DFT results

La$_2$NiS$_4$ in I4/mmm, (100) slab, 7.0 Å film
functional: GGA-PBE
E$_{surf}$: 0.48 J/m²

Hf$_3$Ge$_3$N$_4$O$_6$ in Amm2
functional: MACE-MPA-0+D3(BJ) (machine-learned potential)
average volume per atom: 12.6 Å^3/atom

ZnSiSb$_2$ in R3m, silver substituting for zinc (Ag$_\text{Zn}$), 1 in 7
functional: r2SCAN+SOC
remark: doubtful: it includes the strain energy of another functional's geometry
ΔE$_{sub}$: 0.89 eV

LaSb$_2$As$_3$ in P-6m2
functional: GGA-PBE
DOS within ~0.4 eV of E$_F$: 0.393 states/eV per atom